DFT results

Formula & Space group & Method & Result \\
\hline
orthorhombic Fe$_{5}$Co$_{6}$Al & Immm & r²SCAN & C$_{11}$ 385 GPa; C$_{12}$ 143 GPa; C$_{13}$ 75.5 GPa; C$_{22}$ 314 GPa; C$_{23}$ 143 GPa; C$_{33}$ 382 GPa \\
Ni2CoTi3(PO4)6 & P1 & r²SCAN+U & C$_{11}$ 207 GPa; C$_{12}$ 99.2 GPa; C$_{13}$ 99.3 GPa; C$_{22}$ 226 GPa; C$_{23}$ 107 GPa; C$_{33}$ 231 GPa \\
monoclinic Ba$_{2}$MnTaO$_{6}$ & C2/c & r²SCAN+U & C$_{46}$ -14.9 GPa \\
monoclinic C$_{6}$H$_{8}$BrNO & P2$_{1}$/c & r²SCAN+rVV10 & C$_{11}$ 18.8 GPa; C$_{12}$ 15.3 GPa; C$_{13}$ 14.5 GPa; C$_{22}$ 21.6 GPa; C$_{23}$ 16.7 GPa; C$_{33}$ 18.8 GPa \\
monoclinic La$_{2}$TiVO$_{6}$ & P2$_{1}$/c & r²SCAN+U & C$_{11}$ 281 GPa; C$_{12}$ 132 GPa; C$_{13}$ 115 GPa; C$_{22}$ 228 GPa; C$_{23}$ 96.2 GPa; C$_{33}$ 300 GPa \\
WMoIrPt & Pmmm & r²SCAN & C$_{11}$ 482 GPa; C$_{12}$ 295 GPa; C$_{13}$ 216 GPa; C$_{22}$ 486 GPa; C$_{23}$ 207 GPa; C$_{33}$ 561 GPa \\
RhBi3 & Pnma & r²SCAN+rVV10 & C$_{44}$ 15.9 GPa; C$_{55}$ 16.5 GPa; C$_{66}$ 15.1 GPa \\
monoclinic CeB$_{4}$O$_{6}$(OH)$_{2}$Cl & Cc & r²SCAN+U & C$_{44}$ 26.9 GPa; C$_{55}$ 25.1 GPa; C$_{66}$ 76.9 GPa; C$_{15}$ 4.2 GPa; C$_{25}$ 0.5 GPa; C$_{35}$ -2.6 GPa \\
orthorhombic Sr$_{4}$Pd$_{3}$Ga & Pmm2 & r²SCAN & C$_{44}$ 17.2 GPa; C$_{55}$ 20.8 GPa; C$_{66}$ 20.2 GPa \\
orthorhombic AlSbO$_{4}$ & Pnc2 & r²SCAN & C$_{44}$ 162 GPa; C$_{55}$ 117 GPa; C$_{66}$ 136 GPa \\
Bi2Sn4Se7 & C2/m & r²SCAN+rVV10 & C$_{46}$ -0.3 GPa \\
monoclinic Y$_{2}$Se$_{3}$ & C2/m & r²SCAN+rVV10 & C$_{11}$ 93.2 GPa; C$_{12}$ 22.6 GPa; C$_{13}$ 27.5 GPa; C$_{22}$ 95.7 GPa; C$_{23}$ 28.2 GPa; C$_{33}$ 74.0 GPa \\